Calculated properties

Ca2PtZn2 [C2/m] was studied in DFT (r2SCAN), where its shortest Zn–Zn distance equals 2.52 Å, its minimum platinum–zinc bond distance d_min equals 2.54 Å, its minimum calcium–zinc bond distance d_min equals 3.03 Å and its minimum calcium–platinum bond distance d_min equals 3.07 Å. EuSi(PO4)2 [C2/m] was studied in DFT (r2SCAN), where its number of electrons in occupied 3p states per P atom equals 0.9, its centroid of the occupied P 3p PDOS (E_VBM = 0) equals -9.79 eV, its number of electrons in occupied 2p states per O atom equals 4.5 and its centroid of the occupied O 2p PDOS (E_VBM = 0) equals -7.35 eV. Within r2SCAN+U, Cu2Mg3(AsO4)3 [C2/c] is found to have an E_form of -1.93 eV/atom. Within DFT (r2SCAN), Cr3Al [Immm] is found to have a net spin moment of 0.00 Bohr magnetons per atom.